Calculated properties

With r2SCAN+U, we obtain for Fe3Cr2Sb(PO4)6 (P1) a formation enthalpy of -2.19 eV/atom.
With r²SCAN, we obtain for Mg4Pd2InAl (P-6m2, No. 187) a formation enthalpy of -0.47 eV/atom.
Calculations on K2HfBr5Cl (I4mm, No. 107) with r2SCAN+rVV10 yield a formation enthalpy of -1.89 eV/atom.
With r2SCAN+rVV10, we obtain for LaRhSb (I41md, No. 109) a formation enthalpy of -1.09 eV/atom.